TiNiSb in F-43m was studied in r2SCAN+rVV10, where its density equals 7.42 g/cm³, its cohesive energy equals 4.77 eV/atom and its states at Fermi level equals 0.92 per eV per atom.
Within DFT (PBE), PdCu7 in Im-3m is found to have a density of 9.13 g/cm³, an energy above competing phases of 48 meV/atom, a cohesive energy of 3.55 eV/atom and a states at Fermi level of 0.37 per eV per atom.
CsLiLu2O4 in R3m was studied in DFT (r2SCAN), where its density equals 7.63 g/cm³ and its cohesive energy equals 5.76 eV/atom.
RbBaScSi2O7 in P21/m was studied in DFT (r2SCAN), where its density equals 4.27 g/cm³, its energy above competing phases equals -23 meV/atom and its cohesive energy equals 6.21 eV/atom.
cubic BaBiO3 in Fm-3m was studied in DFT (r2SCAN), where its density equals 7.83 g/cm³, its energy above competing phases equals 22 meV/atom and its cohesive energy equals 4.52 eV/atom. Experiment gives BaBiO3 (orthorhombic) a density of 7.88 g/cm³.
Within r2SCAN+rVV10, Cs2PtAs2 in Cmcm is found to have a density of 6.12 g/cm³, an energy above competing phases of -22 meV/atom and a cohesive energy of 3.41 eV/atom.
Within r2SCAN+rVV10, AuInGa in F-43m is found to have a density of 10.00 g/cm³, an energy above competing phases of 35 meV/atom, a cohesive energy of 3.38 eV/atom and a states at Fermi level of 0.30 per eV per atom.
PrCo2As2 in I4/mmm was studied in DFT (r2SCAN), where its density equals 8.10 g/cm³, its energy above competing phases equals 58 meV/atom and its states at Fermi level equals 0.42 per eV per atom.
Within DFT (r2SCAN), NpIrP in I41md is found to have a density of 13.30 g/cm³, an energy above competing phases of -72 meV/atom, a cohesive energy of 6.14 eV/atom and a states at Fermi level of 0.47 per eV per atom.
LiMg5TaO8 in Immm was studied in DFT (r2SCAN), where its density equals 4.71 g/cm³, its energy above competing phases equals 71 meV/atom and its cohesive energy equals 5.62 eV/atom.
Within DFT (r2SCAN), Ca4RhAu15Pb4 in R3m is found to have a density of 13.37 g/cm³, an energy above competing phases of 64 meV/atom, a cohesive energy of 3.57 eV/atom and a states at Fermi level of 0.58 per eV per atom.
CaF2-type UN2 was studied in r2SCAN+rVV10, where its density equals 12.20 g/cm³ and its cohesive energy equals 6.82 eV/atom. When UN2 (Fm-3m) is measured, the density is 11.73 g/cm³ (face-centred cubic).
RaPd2 in Fd-3m was studied in DFT (PBE), where its density equals 10.52 g/cm³, its cohesive energy equals 3.39 eV/atom and its states at Fermi level equals 0.27 per eV per atom.
Li2MgS2 in P-3m1 was studied in r2SCAN+rVV10, where its density equals 2.13 g/cm³, its energy above competing phases equals 23 meV/atom and its cohesive energy equals 3.80 eV/atom.
Li3BiS4 in P63/mmc was studied in r2SCAN+rVV10, where its density equals 3.99 g/cm³ and its cohesive energy equals 3.44 eV/atom.
CaPtAl4Si2 in R-3m was studied in DFT (r2SCAN), where its density equals 4.24 g/cm³, its energy above competing phases equals -6 meV/atom, its cohesive energy equals 4.53 eV/atom and its states at Fermi level equals 0.25 per eV per atom.